Co2GaGe2 in P-3m1 was studied in HSE, where its near-Fermi-level density of states (DOS, window half-width ≈ 0.4 eV) equals 0.244 states/eV per atom.
A W-for-Ti substitution (WTi) in TiIrSi in P31m (site fraction 1/9) was studied in rev-vdW-DF2, where its near-Fermi-level density of states (DOS, window half-width ≈ 0.4 eV) equals 0.649 states/eV per atom.
Hf3Ti2In3 in P63/mcm was studied in GGA-PBEsol, where its near-Fermi-level density of states (DOS, window half-width ≈ 0.4 eV) equals 1.046 states/eV per atom.
Within HSE, neutral Mo on the Nb site (MoNb) (site 2 of 3) in Nb3W3Mo in Cm (supercell of 28 atoms) is found to have a near-Fermi-level density of states (DOS, window half-width ≈ 0.4 eV) of 0.476 states/eV per atom.